First-principles data

Formula, Space group, System, Functional, Result
single Nb atom on freestanding 1H-phase WSe₂ monolayer with two Se vacancies on opposite faces at nearest sites, -, at its final position after adsorption, r2SCAN+rVV10, Bader charge of Nb 0.78 e; Hirshfeld moment of Nb 0.11 μB; net spin moment 1 μB; shortest Nb-W distance 2.53 Å; shortest Nb-Se distance 2.87 Å
single Nb atom on freestanding 1H-phase WS₂ monolayer with two S vacancies on opposite faces at nearest sites, -, at its final position after adsorption, r2SCAN+rVV10, Bader charge of Nb 0.89 e; Hirshfeld moment of Nb 0.74 μB; net spin moment 1 μB; shortest Nb-W distance 2.60 Å
Mo, Im-3m, Nb on Mo's site at the top of the slip by 1/2[1-11] on (110), DFT-r2SCAN, Bader charge of Nb (on the site nearest the fault plane) 0.66 e; distance from Nb to its nearest atom (on the site nearest the fault plane) 2.75 Å; Bader charge of Nb (far from the fault) 0.69 e; distance from Nb to its nearest atom (far from the fault) 2.748 Å; relaxation volume (far from the fault) 2.0 Å³
rutile tin dioxide, -, "nearest-neighbor v_Sn–Nb_Sn pair, charge -3, atom: Nb with 6 O at 1.82 to 2.17 Å, part of the defect", DFT-r2SCAN, Bader charge of Nb (ground state) 2.82 e